Computed values

Compound; System; Method; Remark; Minimum adsorbate–surface Zn–Pt distance [Å]; Minimum adsorbate–surface C–Pt distance [Å]; Minimum adsorbate–surface O–Pt distance [Å]; Largest C-C bond length inside the adsorbate [Å]; Longest Zn-O bond length in the adsorbate [Å]; Longest C-O bond length in the adsorbate [Å]
Zn(C2H5)(acac) adsorbed on Pt(111); acac: acetylacetonate; rev-vdW-DF2; "a bond is so stretched that an adsorbate may be little more than its pieces; a pose with a barely broken bond is lower; some starts fell apart, so it may be short-lived"; 2.47; 2.12; 2.21; 1.52; 2.10; 1.37